Compound	Symmetry	System	Functional	Remark	Result
Ba1 Ir1 O6 Pt1	P312	-	r²SCAN+SOC	-	largest local magnetic moment (spin contribution) 1.174 μB; largest orbital moment magnitude on any atom 0.034 μB
C5H6O2	P21/c	at 4.5 GPa	B1WC	-	calculated direct band gap 3.746 eV
Cu3BrI2	Imm2	-	HSE06	-	calculated E_gap 2.49 eV
Co1 Cu1 In2 Ni2	P3m1	(0001) plane strained biaxially by +1.5%	SevenNet-l3i5 (machine-learned potential)	-	volume 14.4 Å^3/atom
germanium(II) selenide	Pmma	with the lattice vectors of GeS	mBEEF	-	DOS within ~0.2 eV of EF 0.053 states/eV per atom
Al4 As6 Ga3 Sb1	Imm2	-	PBEsol	-	directionally averaged hole effective mass (harmonic mean) 0.171 mₑ
ordered SnAs₀.₇₅P₀.₂₅	Pm3̄m	-	PBEsol	-	longitudinal sound speed in the polycrystalline material 4.422 km s⁻¹; S-wave velocity of the polycrystalline material 2.482 km s⁻¹; θD^el 290.2 K
F6 Ge1 K2 Mn1	R3̄	up-up-down spin configuration	LDA	-	magnetization M 0.17 Bohr magnetons per atom
cyclododecasulfur (elemental sulfur)	-	-	HSE06+D3(BJ)	-	calculated direct band gap 3.365 eV
SiBi4Te7	P-3m1	at 2 GPa	r²SCANh	-	calculated E_gap 0.86 eV
Ru3Al2Si	Cmmm	+4.5% biaxial strain in the (100) plane	r2SCAN	-	DOS within ~0.2 eV of EF 0.595 states/eV per atom; E_strain 64.85 meV per atom; mean in-plane stress (negative in compression) 16.53 GPa
K2 Mg1 Se3 Si1 Te1	Cm	with the lattice vectors of MgTl₂SiTeSe₃	LDA	-	conduction-band effective mass 0.45 mₑ
CoNiAgAl3	I4/mmm	I4/mmm order with 100% unlike pairs	r2SCAN	-	volume 13.1 Å^3/atom
Ag1 O2 Sc1	P6₃/mmc	-	PET-MAD-S 1.6 (machine-learned potential)	-	volume 13.8 Å^3/atom
Be3 Hg1 S4	P4̄3m	-	PBEsol+D3(BJ)	without LO-TO splitting	highest Γ-point phonon frequency 573 1/cm
Cu1 In1 S2 Se1 Sr1	Cmcm	-	WC	doubtful: it includes the strain energy of another functional's geometry	ΔHf -1.02 eV/atom
B2 F2 O3 Sn1	P31m	-	SevenNet-0 (machine-learned potential)	-	frequency of the lowest Γ-point optical mode (negative values denote imaginary frequencies) 104.3 1/cm
Co1 Fe1 Mn2	Imm2	-	r2SCAN	doubtful	ΔHf -0.02 eV/atom
Fe2 Mn1	Fmmm	(001) plane strained biaxially by +0.8%	PBEsol	-	volume 10.8 Å^3/atom
stannic sulfide	-	sheet, +2.4% in-plane biaxial strain	r2SCAN	-	calculated direct band gap 2.179 eV
UNi2In	Fm-3m	-	HSE06	doubtful: the cells may be in different spin or electronic states, so their differences needn't come from the stated change	volume 16.4 Å^3/atom
Cr1 O6 W1	P4/nmm	at p = 5 GPa	revTPSS	-	calculated E_gap 0.00 eV
Co1 Rh1 Sn1 Ti1	R3m	-	r2SCAN	doubtful: it includes the strain energy of another functional's geometry	ΔHf -0.58 eV/atom
Ba2 H2 Se1	I4/mmm	uniaxially strained by +1.6% along [100], zero transverse strain	PBEsol	-	E_strain 1.310 meV per atom; uniaxial stress (tension positive) 1.248 GPa